Calculations on the (001) triclinic CaNiP2O7 surface [P-1] (terminated by half a plane of O, with half a plane of O and Ca beneath) with r2SCAN+U yield a local magnetic moment of the topmost Ni atoms of 1.71 Bohr magnetons.